Calculated properties

rock-salt NiO, V_Ni (q = 0) center, Ni-rich | r2SCAN+U | defect formation energy 3.7 eV
VNi3Al2 (P4/mmm), neutral Ni vacancy, site 1d at 0.5 0.5 0.5, Ni-rich | r2SCAN | defect formation energy 1.1 eV
La3ScO6 (Cmc21), V_Sc (q = 0) center, Sc-rich | r2SCAN | defect formation energy 11.1 eV
gamma-ZrNiH3, V_Ni (q = 0) center, Ni-rich | r2SCAN | defect formation energy 1.1 eV
GdTiO3 (Pnma), V_O (q = 0) center, Wyckoff 8d, x = 0.19, y = 0.56, z = 0.69, oxygen-rich growth | r2SCAN+U | defect formation energy 6.7 eV
NASICON-type AgSn2(PO4)3, V_O (q = 0) center, 36f position, fractional coordinates 0.03, 0.21, 0.19, oxygen-rich environment | r2SCAN | defect formation energy 4.4 eV
monoclinic Y2WO6, V_W (q = 0) center, W-rich | r2SCAN | defect formation energy 14.2 eV
YRuO3 (Pnma), neutral Ru vacancy, Ru-rich | r2SCAN | defect formation energy 0.2 eV
c-Zr3N4, V_N (q = 0) center, N-rich | r2SCAN | defect formation energy 2.6 eV
Ca2HfO4 (Pbam), neutral Hf vacancy, Hf-rich | r2SCAN | defect formation energy 16.4 eV
La2CuO4 (Cmce), V_O (q = 0) center, 8e (0.25, 0.49, 0.25), O-rich environment | r2SCAN | defect formation energy 3.2 eV
LaPt2Si2 (P4/nmm), neutral La vacancy, La-rich | r2SCAN | defect formation energy 4.8 eV
Mg3IrO6 (R-3), neutral O vacancy, site 18f at 0.02 0.2 0.4, O-rich | r2SCAN | defect formation energy 2.8 eV
W2SeS3 (P-6m2), V_S (q = 0) center, Wyckoff position 2g (0, 0, 0.31), S-rich limit | r2SCAN+rVV10 | defect formation energy 3.4 eV
SrGa12O19 (P63/mmc), V_Ga (q = 0) center, Wyckoff site 12k, x = 0.17, y = 0.34, z = 0.11, gallium-rich growth | r2SCAN | defect formation energy 8.2 eV
YCrTeO6 (P-31c), V_Y (q = 0) center, Y-rich | r2SCAN+U | defect formation energy 13.6 eV
L21 Cu2ZrAl, V_Cu (q = 0) center, Cu-rich | r2SCAN | defect formation energy 0.5 eV
FeTi4S8 (C2/m), V_S (q = 0) center, Wyckoff position 4i (0.46, 0, 0.67), S-rich limit | r2SCAN | defect formation energy 2.5 eV
Ni5O4(AsO4)2 (C2), V_Ni (q = 0) center, Wyckoff 2a, (x, y, z) = (0, 0.66, 0), Ni-rich chemical potentials | r2SCAN+U | defect formation energy 3.2 eV
CuGeO3 (R-3), neutral Cu vacancy, Cu-rich | r2SCAN | defect formation energy 3.7 eV
CuBSeS (Cc), V_Se (q = 0) center, Se-rich | r2SCAN (remark: ends as Cu on Se's site beside a vacancy of Cu) | defect formation energy 2.5 eV
3R beta-CuSCN, V_N (q = 0) center, N-rich | r2SCAN | defect formation energy 3.0 eV
spinel Y2ZnSe4, V_Zn (q = 0) center, Zn-rich | r2SCAN+rVV10 | defect formation energy 3.3 eV
BaSe2O5 (P21/c), neutral Se vacancy, site 4e at 0.19 0.61 0.74, Se-rich | r2SCAN | defect formation energy 3.5 eV